{"compound": "Ba2SrInN", "space_group": "P4/mmm", "method": "MS-PBEl", "density of states within about 0.2 eV of the Fermi level [states/eV per atom]": 1.315}
{"compound": "La4Ag2O", "space_group": "I4/mmm", "method": "optB86b-vdW+U", "density of states within about 0.2 eV of the Fermi level [states/eV per atom]": 0.857}
{"compound": "Sc3Se2S2", "space_group": "C2/m", "system": "+3% (001) biaxial strain", "method": "DFT-PBEsol", "density of states within about 0.2 eV of the Fermi level [states/eV per atom]": 0.304, "energy relative to the unstrained cell [meV/atom]": 16.86, "mean in-plane stress, positive in tension [GPa]": 4.165}
{"compound": "BaAgGaSn2", "space_group": "I4mm", "method": "WC", "density of states within about 0.2 eV of the Fermi level [states/eV per atom]": 0.338}
{"compound": "In4PbS3", "space_group": "I4/mmm", "method": "r2SCAN+SOC", "density of states within about 0.2 eV of the Fermi level [states/eV per atom]": 0.259}
{"compound": "HfSn2Se6", "space_group": "C2/m", "method": "rev-vdW-DF2", "density of states within about 0.2 eV of the Fermi level [states/eV per atom]": 0.172}
{"compound": "ordered W1.5Mo1.5Pt", "space_group": "P-4m2", "method": "DFT-PBEsol", "density of states within about 0.2 eV of the Fermi level [states/eV per atom]": 0.796, "shear modulus (Hill average) [GPa]": 130.4, "Young's modulus (Hill average) [GPa]": 342.3, "elastic constant C11 [GPa]": 404.1, "elastic constant C12 [GPa]": 251.4, "elastic constant C13 [GPa]": 257.1}
{"compound": "TiNbCAs", "space_group": "P63mc", "method": "DFT-r2SCAN", "density of states within about 0.2 eV of the Fermi level [states/eV per atom]": 0.225}
{"compound": "Ti3Ru2CoAl3", "space_group": "P-62m", "method": "r2SCAN+rVV10", "density of states within about 0.2 eV of the Fermi level [states/eV per atom]": 0.634}
{"compound": "TiAgAl", "space_group": "Immm", "method": "SCAN", "density of states within about 0.2 eV of the Fermi level [states/eV per atom]": 0.873}
{"compound": "MgWRh2", "space_group": "P4/mmm", "system": "(100) biaxial strain, ε∥ = +4.5%, ε⊥ = 0", "method": "DFT-HSE06", "density of states within about 0.2 eV of the Fermi level [states/eV per atom]": 0.528, "mean Fermi velocity [10⁵ m/s]": 5.957, "energy relative to the unstrained cell [meV/atom]": 71.86, "mean in-plane stress, positive in tension [GPa]": 15.08}
{"compound": "BaPd2Cu3", "space_group": "P6/mmm", "method": "DFT-PBEsol", "density of states within about 0.2 eV of the Fermi level [states/eV per atom]": 0.301, "shear modulus (Hill average) [GPa]": 41.31, "Young's modulus (Hill average) [GPa]": 109.2, "elastic constant C11 [GPa]": 134.3, "elastic constant C12 [GPa]": 70.24, "elastic constant C13 [GPa]": 83.28}
{"compound": "MgYAu2Hg2", "space_group": "P-3m1", "method": "WC", "density of states within about 0.2 eV of the Fermi level [states/eV per atom]": 0.462}
{"compound": "HgP2", "space_group": "P63/mmc", "system": "external pressure of 8 GPa", "method": "TASK", "density of states within about 0.2 eV of the Fermi level [states/eV per atom]": 0.130}
{"compound": "TiNiSi", "space_group": "P63mc", "method": "SOGGA", "density of states within about 0.2 eV of the Fermi level [states/eV per atom]": 0.324}
{"compound": "V8Au", "space_group": "I4/mmm", "method": "TM", "density of states within about 0.2 eV of the Fermi level [states/eV per atom]": 1.011}
{"compound": "Ba2RuRhSn2", "space_group": "P-4m2", "method": "DFT-PBEsol", "density of states within about 0.2 eV of the Fermi level [states/eV per atom]": 0.697, "shear modulus (Hill average) [GPa]": 21.45, "Young's modulus (Hill average) [GPa]": 54.27, "elastic constant C11 [GPa]": 100.2, "elastic constant C12 [GPa]": 41.01, "elastic constant C13 [GPa]": 19.41}
{"compound": "V2Co3", "space_group": "I4/mmm", "system": "external pressure of 8 GPa", "method": "PBEsol+SOC", "density of states within about 0.2 eV of the Fermi level [states/eV per atom]": 0.992, "largest spin moment on one atom [μB]": 1.109, "largest orbital moment on one atom, in size [μB]": 0.047}
{"compound": "aluminium phosphide (AlP)", "space_group": "I4/m", "system": "external pressure of 1 GPa", "method": "DFT-PBEsol", "density of states within about 0.2 eV of the Fermi level [states/eV per atom]": 0.337}
{"compound": "HfZrTi2Si4", "space_group": "Pm", "method": "r2SCAN+SOC", "density of states within about 0.2 eV of the Fermi level [states/eV per atom]": 0.252}
{"compound": "Ta5Mo", "space_group": "C2/m", "method": "DFT-r2SCAN", "density of states within about 0.2 eV of the Fermi level [states/eV per atom]": 0.990}
{"compound": "ScTiRh", "space_group": "P-62m", "method": "HSE03", "density of states within about 0.2 eV of the Fermi level [states/eV per atom]": 0.964}
{"compound": "BaLaPd2", "space_group": "P4/mmm", "method": "DFT-HSE06", "density of states within about 0.2 eV of the Fermi level [states/eV per atom]": 0.566, "mean Fermi velocity [10⁵ m/s]": 4.594}
{"compound": "β-tin", "system": "-0.8% (100) biaxial strain", "method": "DFT (LDA)", "density of states within about 0.2 eV of the Fermi level [states/eV per atom]": 0.437, "mean Fermi velocity [10⁵ m/s]": 13.32, "energy relative to the unstrained cell [meV/atom]": 0.928, "mean in-plane stress, positive in tension [GPa]": -0.724}